Computed values

Calculations on gaseous Cu(PF3) (name: (trifluorophosphine)copper) with ωB97M-V//ωB97X-D3(BJ) yield a Cu 4s contribution to the hole orbital after ionisation without geometry relaxation of 72 %, a P 3s contribution to the hole orbital after ionisation without geometry relaxation of 12 %, a portion of the vertically ionised orbital falling outside the shells occupied in the free atoms of 12 % and an rms radius of the hole orbital for vertical ionization of 1.8 angstrom.